r²SCAN+rVV10 run on Si(110) surface with all other sites capped by H, band of the rock of SiH3 bonded to Si (mixed with the motion of the slab's own bonds; 2 modes per cell) at the reacting site after the step SiH3Cl(g) → SiH3* + Cl* (at two bonded surface atoms (bare Si and bare Si)), cell area 1.3 nm² (remark: the product may have lower forms) finished: harmonic wavenumber of the band's lowest mode = 522 cm-1, harmonic wavenumber of the band's highest mode = 540 cm-1
r²SCAN+rVV10 run on OH-terminated α-cristobalite SiO2(101) with 4.9 single Si-OH groups per nm², band of the Si-O stretch of OH bonded to Si (mixed with the bend of OH bonded to Si; motion of the slab's own bonds; 4 modes per cell) at the reacting site before the step O-H* + HfCp(NMe2)3 → O-Hf(C5H5)(NMe2)2* + HNMe2, cell area 1.6 nm² (remark: such values missed their lab check in r2SCAN+rVV10) finished: harmonic wavenumber of the band's lowest mode = 890 cm-1, harmonic wavenumber of the band's highest mode = 923 cm-1, harmonic wavenumber (as seen by a field normal to the surface) = 920 cm-1, harmonic wavenumber (as seen by a field parallel to the surface) = 905 cm-1
r²SCAN+rVV10 run on β-Si3N4(0001) with 6.0 F and 6.0 NH per nm², band of the N-H stretch of NH bonded to two Si (9 modes per cell), cell area 1.5 nm² (remark: such values missed their lab check in r2SCAN+rVV10) finished: harmonic wavenumber of the band's lowest mode = 3531 cm-1, harmonic wavenumber of the band's highest mode = 3535 cm-1